Computed values

Calculations on an inhibitor layer of methanesulfonic acid (bound by MeSO3H → CH3SO3* + ½ H2) on bare Cu(111) (1.48 nm² cell) with r2SCAN+rVV10 (remark: this method missed its lab check on layers' densities and losses) yield a reaction energy per added molecule from 4 to 4.7 per nm² of -1.19 eV, a reaction energy per added molecule from 4.7 to 5.4 per nm² of -0.65 eV and a reaction energy per added molecule from 5.4 to 6.1 per nm² of 0.35 eV.
With r2SCAN+rVV10, we obtain for an inhibitor layer of methoxytrimethylsilane (bound by SiMe3(OMe) + H* → SiC3H9* + CH4O) on methylated amorphous SiO2 with 2.8 Si-CH3/nm² and 1.4 OH/nm² (model of SiOCH) (1.45 nm² cell) (remark: this method missed its lab check on layers' densities and losses; another form might fill its gaps; one patch of a glass that a learned potential made; the slab may have a lower form; this layer may not form) a reaction energy per added molecule from 0 to 0.7 per nm² of -0.44 eV and a reaction energy per added molecule from 0.7 to 1.4 per nm² of 0.79 eV.
Calculations on an inhibitor layer of butyl(dimethylamino)dimethylsilane (bound by SiMe2(nBu)(NMe2) → SiC8H20N* + ½ H2) on clean Ru(0001) (1.57 nm² cell) with rev-vdW-DF2//r2SCAN+rVV10 (remark: r2SCAN+rVV10 missed its lab check on layers' densities and losses) yield a reaction energy per added molecule from 0 to 0.6 per nm² of -1.59 eV, a reaction energy per added molecule from 0.6 to 1.3 per nm² of -1.20 eV, a reaction energy per added molecule from 1.3 to 1.9 per nm² of -0.89 eV and a reaction energy per added molecule from 1.9 to 2.5 per nm² of 0.28 eV.
With r2SCAN+rVV10 on rev-vdW-DF2 geometries, we obtain for an ordered monolayer of the alcohol C10H5F17O (R-OH → RO* + H*, R = 1H,1H,2H,2H-perfluorodecyl, H* on a surface anion) on clean (-111) surface of monoclinic HfO2 (remark: not checked against measurements; a small difference, which magnifies errors; at one density or more, protons moved, so the layer isn't quite the equation's product) a differential reaction energy per molecule from 2.29 to 3.44 molecules/nm² (negative = favorable) of -2.0 eV.
With BEEF-vdW on rev-vdW-DF2 geometries, we obtain for an ordered monolayer of the amine C6H7N (R-NH2 → RNH2*, R = phenyl) on clean W(110) (remark: not checked against measurements; a small difference, which magnifies errors) a differential reaction energy per molecule from 3.54 to 4.04 molecules/nm² (negative = favorable) of 1.0 eV and a differential reaction energy per molecule from 4.04 to 4.72 molecules/nm² (negative = favorable) of -0.5 eV.
With optB88-vdW on rev-vdW-DF2 geometries, we obtain for an ordered monolayer of the carboxylic acid C13H23F3O2 (R-COOH → RCOO* + ½ H2, R = 12,12,12-trifluorododecyl) on bare Mo(110) (remark: not checked against measurements; a small difference, which magnifies errors; at one density or more, a carboxylate has bent over, and binds through its carbon too) a differential reaction energy per molecule from 3.58 to 4.09 molecules/nm² (negative = favorable) of -3.4 eV and a differential reaction energy per molecule from 4.09 to 4.77 molecules/nm² (negative = favorable) of -3.4 eV.
With optB88-vdW on rev-vdW-DF2 geometries, we obtain for an ordered monolayer of the amine C18H39N (R-NH2 → RNH2*, R = octadecyl) on pristine α-Al2O3(0001) (remark: not checked against measurements; a small difference, which magnifies errors) a differential reaction energy per molecule from 2.56 to 3.41 molecules/nm² (negative = favorable) of -3.7 eV and a differential reaction energy per molecule from 3.41 to 5.11 molecules/nm² (negative = favorable) of -2.8 eV.
Calculations on an inhibitor layer of ethanethiol (bound by EtSH → C2H5S* + ½ H2) on bare TiN(100) surface (1.78 nm² cell) with RPBE//r2SCAN+rVV10 (remark: r2SCAN+rVV10 missed its lab check on layers' densities and losses) yield a reaction energy per added molecule from 0 to 0.6 per nm² of -0.45 eV, a reaction energy per added molecule from 0.6 to 1.1 per nm² of -0.49 eV, a reaction energy per added molecule from 1.1 to 1.7 per nm² of -0.35 eV, a reaction energy per added molecule from 1.7 to 2.2 per nm² of -0.41 eV, a reaction energy per added molecule from 2.2 to 3.4 per nm² of -0.24 eV and a reaction energy per added molecule from 4.5 to 5 per nm² of 0.43 eV.